DFT results

Nd₃N₂S [P-3m1], U: 5, valence: 3; r²SCAN+U, with Nd³⁺ and U = 5 eV; position of the highest occupied 4f level (r2SCAN+U) -5.3 eV; position of the lowest unoccupied 4f level (r2SCAN+U) 1.7 eV